DFT results

Calculations on ordered InSe0.25S0.75 (space group P-3m1, #164) (P-3m1 chemical order, 17% hetero-pairs) with r2SCAN+D3(BJ) yield a mh* (harmonic average over directions) of 0.323 m_0 and a relative energy vs. P3m1 ordering of 0.022 meV atom⁻¹.
Calculations on InCuNi (space group P3m1, #156) with SevenNet-l3i5 (machine-learned potential) yield a formation energy from the elements of -0.02 eV per atom.
Calculations on MoVTi2N2 (space group Imm2, #44) (+2% strain applied along the [010] axis) with DFT-r2SCAN yield a calculated Eg of 0.00 eV.
Experiment gives unstrained C (diamond, Fd-3m) a static permittivity of 5.7 (CVD). With r2SCAN+D3(BJ)-ATM, we obtain for C (space group Fd-3m, #227) (ε_biax = +3% in the (001) plane) an εs of 5.9.